HISS+SOC run on TaNbSn [I4mm], (100) surface, 3.5 Å film (remark: doubtful) finished: electronic density of states near the Fermi level (within about 0.2 eV) = 0.437 states/eV per atom
HSEsol run on Pd₆AuZn₂ intermetallic [Fmmm], (001) facet, 12.0 Å film finished: electronic density of states near the Fermi level (within about 0.2 eV) = 0.344 states/eV per atom